When a Σ3 (111) twin boundary in copper with sulfur replacing the host atom at one spacious site per 4 boundary unit cells is calculated with DFT-r2SCAN, the average segregation energy per defect is 0.0600 eV, the grain boundary energy is 0.0800 J m⁻² and the excess volume per unit area is 0.527 Å.
When a Σ3(111) Mo bicrystal with O inserted at grain-boundary interstitial site 1 (2× supercell) is calculated with r2SCAN (VASP, on a learned potential's structure, cutoff ev: 450, mesh ang: 32, semicore: True), the average segregation energy per defect is -2.65 eV.
We ran PET-MAD (a learned potential) on a Σ3(112) GB in Mo with S segregated to the large-volume substitutional site and found that its average segregation energy per defect is -1.03 eV, its grain boundary energy is -0.77 J m⁻² and its excess volume per unit area is 0.910 Å.